First-principles data

Crystal  Symmetry  System  Method  Curie temperature TC in the mean-field approximation (force theorem) [K]
L12-ordered Fe3Pt  -  transition: Curie  PBE force theorem, mean field  972
Heusler Ni2MnSn  Fm-3m, no. 225  transition: Curie  PBE force theorem, mean field  420
ordered CoRh2Ga0.5Al0.5  R-3m, no. 166  transition: Curie  PBE force theorem, mean field  735
Mn2ZnPo4  Fd-3m, no. 227  transition: Curie  PBE force theorem, mean field  321
Ba2CrOsO6  P63mc, no. 186  transition: Curie  PBE force theorem, mean field  1060
LiMn3Fe3P4  P-6m2, no. 187  transition: Curie  PBE force theorem, mean field  659
Co2NiPt  P42/mmc  transition: Curie  PBE force theorem, mean field  1287
Co2HfSi  Fm-3m, no. 225  transition: Curie  PBE force theorem, mean field  582